compound	system	method	remark	result
GeO2 on Ge(001) (model 2)	Ge atom (bonded to 4 O at 1.73 to 1.75 Å; 1.6 Å into the amorphous GeO2 from the interface) in a stack	hybrid DFT (HSE06)	one small model of the interface	ground-state intrinsic atomic orbital (IAO) charge on the germanium atom 1.66 e
amorphous In-Ga-Zn oxide (In:Ga:Zn = 4:2:3)	O atom (bonded to 2 In, 1 Ga and 1 Zn; 3.41 Å from the defect) at interstitial H (charge -1; as a hydroxyl; nearest metals Zn at 2.5 Å, In at 2.7 Å, In at 2.7 Å, In at 2.9 Å and Ga at 3.1 Å)	HSE06 on r²SCAN geometries	such values missed their lab check; a learned potential made the glass; it may ionize in a larger cell; metals trap two of the electrons, and in HSE06 such forms are almost never as stable as charge +1	¹⁷O QCC (C_Q) -3.05 MHz